First-principles data

a-InGaZnO4 at a low density of 5.53 g/cm³, O atom (bonded to 1 In, 1 Ga and 2 Zn at 1.85 to 2.18 Å), non-defective cell, melt-quench realization 8 by DFT-r2SCAN (remark: such values missed their lab check; a learned potential made the glass) → ¹⁷O QCC (C_Q) 2.17 MHz, EFG asymmetry parameter η 0.56